r2SCAN+rVV10 and r2SCAN predicts that ordered Hg0.5Cd0.5Te (No. 122) has a C11 of 53.2 GPa, a C12 of 38.0 GPa, a C13 of 38.1 GPa, a C33 of 53.5 GPa, a C44 of 19.5 GPa and a C66 of 19.5 GPa. DFT-r2SCAN predicts that YMgInS4 (Imma) has a highest phonon frequency ω_max of 380 cm-1, a highest LO phonon frequency at Γ of 380 cm-1, an arithmetic mean of the phonon frequencies of 201 cm-1, a Debye temperature θD from the average phonon frequency of 386 K, a maximum phonon gap of 0 cm-1 and a zero-point energy of 37.4 meV per atom.